{"formula": "third transition state in the aqueous cleavage of the Si-O bond of SiF3-OSn(OH)3 (a cluster model of a silicate of Sn) by HF with H3O⁺", "case": "3 further explicit waters, etchant at 1 mol/L, its parts already together, associative path; at this point: Si-O forms", "xc": "B3LYP-D4/C-PCM", "Si–O distance to the leaving group [angstrom]": 1.732, "imaginary frequency (absolute value) [cm⁻¹]": 63, "forming Si–O bond distance [angstrom]": 3.172, "entering group–reaction centre–leaving group angle [degrees]": 69}
{"formula": "second intermediate in the aqueous cleavage of the Si-O bond of Si(OH)3-OH by HF", "case": "4 further explicit waters, etchant at 1 mol/L, associative path; at this point: adduct", "xc": "B3LYP-D4/C-PCM", "Si–O distance to the leaving group [angstrom]": 1.851, "interatomic distance between Si and F in the new bond [angstrom]": 1.713, "entering group–reaction centre–leaving group bond angle [degrees]": 179}
{"formula": "the second intermediate in the aqueous cleavage of the Si-O bond of SiF3-OTi(OH)3 (a cluster model of a silicate of Ti) by water (helped by H3PO4)", "case": "3 further explicit waters, etchant at 1 mol/L, associative path; at this point: adduct", "xc": "B3LYP-D4/C-PCM", "Si–O distance to the leaving group [angstrom]": 1.660}
{"formula": "third transition state in the aqueous cleavage of the Si-O bond of SiF-O at a corner of the prism Si6O9, on the edge between its two triangles, whose other corners bear H (a cluster model of SiO2) by acid hydrolysis with H3O⁺", "case": "3 further explicit waters, etchant at 1 mol/L, associative path; at this point: H transfer", "xc": "B3LYP-D4/C-PCM", "Si–O distance to the leaving group [angstrom]": 1.815, "imaginary frequency (absolute value) [cm⁻¹]": 375}
{"formula": "first transition state in the aqueous cleavage of the Si-O bond of Si(OH)3-OSi(NH2)3 (a cluster model of silicon oxynitride) by OH⁻", "case": "3 further explicit waters, etchant at 1 mol/L, associative path; at this point: Si-O forms", "xc": "B3LYP-D4/C-PCM", "Si–O distance to the leaving group [angstrom]": 1.626, "imaginary frequency (absolute value) [cm⁻¹]": 218, "forming Si–O bond distance [angstrom]": 2.378, "entering group–reaction centre–leaving group angle [degrees]": 83}
{"formula": "first intermediate in the aqueous cleavage of the Si-O bond of Si(OH)3-OAs(OH)2 (a cluster model of arsenic-doped oxide) by HF with HCl", "case": "3 further explicit waters, etchant at 1 mol/L, its parts already together, associative path; at this point: adduct", "xc": "B3LYP-D4/C-PCM", "Si–O distance to the leaving group [angstrom]": 1.665, "interatomic distance between Si and F in the new bond [angstrom]": 1.695, "entering group–reaction centre–leaving group bond angle [degrees]": 95}
{"formula": "SiF3-OSi(OH)3 cluster (model for SiO2) at the second transition state of aqueous Si-O bond cleavage by acid hydrolysis with H3O⁺", "case": "2 further explicit waters, etchant at 1 mol/L, associative path; at this point: Si-O forms", "xc": "B3LYP-D4/C-PCM", "Si–O distance to the leaving group [angstrom]": 1.653, "imaginary frequency (absolute value) [cm⁻¹]": 46, "forming Si–O bond distance [angstrom]": 2.647, "entering group–reaction centre–leaving group angle [degrees]": 78}
{"formula": "second transition state in the aqueous cleavage of the Si-O bond of Si(CH3)(OH)2-OSi(OH)3 (a cluster model of a low-k organosilicate) by water (helped by NH3)", "case": "3 further explicit waters, etchant at 1 mol/L, associative path; at this point: Si-O breaks", "xc": "B3LYP-D4/C-PCM", "Si–O distance to the leaving group [angstrom]": 2.309, "imaginary frequency (absolute value) [cm⁻¹]": 158}